Simulation summary

## monoclinic InAlS3 in #8, 2D form, 1L nanosheet
revPBE+D3(BJ) results
remark: doubtful
ionization potential (IP): 6.44 eV

## In3P2As in P3m1, (11-20) surface, 8.4 Å film
r²SCAN results
ionization potential (IP): 5.35 eV